Ca6GeO2Si (Fm-3m, No. 225) was studied in HSE06, where its mean electron mass equals 0.08 m_e. Within SevenNet-l3i5 (machine-learned potential), the (10-10) facet of AlHf2MgNi4 (P-3m1, No. 164) (7.1 Å slab) is found to have a surface energy of 1.98 J/m2. Within rVV10, a nanosheet of ClCrS (Pmmn, No. 59) (number of layers: 2) is found to have a net moment of 1.00 μB/atom. Within PBEsol, Sb substituting for V (12-fold site) in V5Se4 (I4/m) (1 in 15) is found to have a density of states within about 0.4 eV of the Fermi level of 0.861 states/eV per atom. The (010) facet of Cr4Ni (Fmmm, No. 69) (7.7 Å slab) was studied in HSE06, where its work function equals 4.78 eV. Within LDA, a nanosheet of AlCuTe2 is found to have an electron affinity of 3.69 eV. Within HSE06, SrSbVO5 (P-1) is found to have a volume of 16.2 Å³/atom. Within M06-SX, scheelite-type O4SiZr is found to have a theoretical widest gap near the Fermi level of 6.671 eV and a theoretical gap between filled and empty levels of 6.671 eV. In the lab, O4SiZr (amorphous) shows a band gap of 6.0 eV. Sn substituting for Sb in RaCa2Sb2 (P-3m1) (1 in 12) was studied in r2SCAN, where its net spin moment of the cell equals 1 μB and its largest spin moment on one atom equals 0.368 μB. Within LDA, hexagonal ZrP (P63/mmc) is found to have a density of states within about 0.4 eV of the Fermi level of 0.311 states/eV per atom. Within optPBE-vdW, a neutral O vacancy in NbOBrI2 (C2) (30-atom cell, from the pure elements) (remark: doubtful: it includes the strain energy of another functional's geometry) is found to have a defect formation energy of 5.14 eV. Within LDA, the (110) facet of carbon nitride imide (HC2N3) (3.9 Å slab) is found to have an ionization energy of 6.73 eV. The (010) surface of WCoPt (Imm2) (9.2 Å film) was studied in PBEsol, where its density of states within about 0.2 eV of the Fermi level equals 1.092 states/eV per atom, its spin polarisation near the Fermi level equals -18.17 % and its largest spin moment on one atom equals 1.384 μB. Within PBEsol, the (100) facet of Ag4Zn3 (I4/mmm, No. 139) (7.6 Å slab) is found to have a mean distance to the nearest neighbour of 2.631 Å, a distance between the film's outermost nuclei of 6.247 Å and a shortest distance between two atoms of 2.536 Å. Zirconium incorporated on the zinc sublattice in wurtzite SZn (P63mc, No. 186) (on 1 of 18 sublattice sites) was studied in r2SCAN+rVV10, where its net spin moment of the cell equals 1.999 μB and its largest spin moment on one atom equals 1.006 μB. The (010) facet of Al2Mn (Fddd, No. 70) (9.8 Å slab) was studied in r2SCAN, where its density of states within about 0.2 eV of the Fermi level equals 0.564 states/eV per atom, its spin polarisation near the Fermi level equals -38.76 % and its largest spin moment on one atom equals 3.547 μB. A neutral antimony vacancy (3-fold site) in kagome KSb5V3 (27-atom supercell, referenced to the pure elements) was studied in HSE06 (remark: doubtful: it includes the strain energy of another functional's geometry), where its defect formation energy equals 0.68 eV. The (100) facet of CsGaP (Immm, No. 71) (5.8 Å slab) was studied in HSE06 (remark: doubtful: the run may have ended in a false, metastable or unconverged electronic or spin state), where its theoretical band gap equals 0.00 eV. Within r2SCAN, selenium incorporated on the sulfur sublattice in CdSTe2Zn2 (P3m1, No. 156) (on 1 of 9 sublattice sites) is found to have a lattice constant a of 4.282 Å, a lattice constant c of 10.42 Å, a mean distance from the doped site to its 4 nearest neighbours of 2.614 Å and a change in volume per atom of 0.481 %. A neutral N vacancy (site 2 of 3) in In6N5As (Cm) (36-atom cell, from the pure elements) was studied in HSE06 (remark: doubtful: it includes the strain energy of another functional's geometry), where its defect formation energy equals 1.02 eV. Within r2SCAN, a neutral H interstitial in willemite-II Si3N4 (I-43d) (28-atom cell, N-rich) is found to have a defect formation energy of 3.73 eV. Within LDA, hafnium incorporated on the titanium sublattice in C4Nb4TiW (P-1, No. 2) (on 1 of 4 sublattice sites) is found to have a density of states within about 0.4 eV of the Fermi level of 0.432 states/eV per atom. A neutral tantalum vacancy (4-fold site) in MoS3TaTe (Pm, No. 6) (24 atoms/cell) was studied in r2SCAN+D3(BJ), where its mean outward shift of the defect site's first shell of neighbours equals 0.020 Å and its largest shift of a host atom equals 0.341 Å. FrLuS2 (R-3m, No. 166) was studied in r2SCAN, where its bulk modulus equals 47 GPa.